Simulation summary

| compound | space group | method | result |
|---|---|---|---|
| BaSrZrSnO6 | F-43m | AM05 | volume per atom 14.1 Å3/atom |
| CoNi₂Si₆ | #164 | PBE | lattice parameter a 3.820 angstrom; lattice parameter c 9.333 angstrom |